First-principles data

CoNiCuIn [Pmmm] / vdW-DF2 (remark: doubtful: the cell and its end members may not have kept one structure) / energy relative to the composition-weighted average of Ni<sub>2</sub>CuIn and Co<sub>2</sub>CuIn in their P4/mmm forms 16.87 meV atom⁻¹